[LDA] SnGe5C2 (space group P3m1, no. 156): density of states within about 0.4 eV of the Fermi energy = 0.182 states/eV per atom
[PW91] In3Cu5O4 (space group C2/m): density of states within about 0.4 eV of the Fermi energy = 0.095 states/eV per atom